Compound	Space group	Case	Theory	Result	experiment
HgGa2Se2	R-3m, #166	-	HSE06	computed minimum direct band gap 1.72 eV; bandgap calculated with spin–orbit coupling (SOC) 1.68 eV	-
Zr2RhAl3(21-31) slab	R-3m, #166	-	r2SCAN	surface energy per unit area 2.01 J/m²	-
BaMnTeO6	P312	temperature: 300	Boltzmann equation in PET-OMat, on a structure that the potential relaxed and DFT didn't	average phonon broadening relative to mode frequency at room temperature from the BTE with a machine-learning force field 1.10 %; κC/(κP + κC) at room temperature (phonon BTE, ML potential) 3.00 %; four-phonon scattering fraction for heat-carrying phonons at room temperature (BTE, MLIP) 6.2 %; Λ50 at room temperature (phonon BTE, MLIP) 18.4 nm	-
MgGa2SnN4	I-42m, #121	-	r²SCAN, without spin-orbit coupling, over all directions	electron effective mass m* 0.17 m_0	-
α-hexacelsian (barium aluminum silicate)	-	-	DD-r²SCANH with spin-orbit coupling	DD-r²SCANH direct–fundamental gap difference Eg,dir − Eg 0.19 eV	-
BaCaMg	I4/mmm	-	r2SCAN	modulus of elasticity in shear 7 GPa; Young's modulus (Y) 18 GPa	-
In2GeTe	I-42d, #122	-	r2SCAN	λ (r2SCAN, 0.1 holes/atom) 0.51; ω_log (r2SCAN, 0.1 holes/atom) 7.4 meV; r2SCAN-based critical temperature for superconductivity in anisotropic theory under p-type doping of 0.1 holes per atom 0.9 K; r2SCAN superconducting transition temperature at a doping of 0.1 holes per atom 0.9 K	-
ZrGeTe4	Cmc2_1, #36	-	AMSET without the carriers' screening of phonons (r²SCAN's bands fitted to HSE06's, with spin-orbit coupling)	AMSET-calculated hole mobility μh at 600 K 63 cm2/V·s; (S²σ)_max for hole doping (AMSET, T = 600 K) 16.3 μW/(cm K²); AMSET thermopower at 600 K for 10¹⁹ cm⁻³ hole doping 305 μV K⁻¹; maximum p-type thermoelectric figure of merit at 600 K (assumed κL) 0.52; AMSET hole mobility along the second-best axis at 600 K 69 cm2/V·s; hole POP scattering rate at 600 K (undoped crystal) 49.9 per ps	-
NiAs-type titanium monoantimonide	-	-	r²SCAN+rVV10, with independent particles	193 nm k value of the film 2.24; index of refraction of the film at 193 nm 1.30	-
Ti3Mn2Hg	P4/mmm, #123	-	r2SCAN	formation energy -0.13 eV/atom	-
TiRu6P4	P-6m2, #187	-	r2SCAN	mass density 8.74 g cm⁻³; decomposition energy ΔEd (compound minus competing phases) 34 meV per atom; cohesive energy per atom 5.76 eV/atom; electronic DOS g(EF) 0.37 per eV per atom	-
rutile stannic oxide	-	-	r2SCAN	formation energy -1.87 eV/atom	formation enthalpy -581 kJ/mol (cassiterite, 298 K)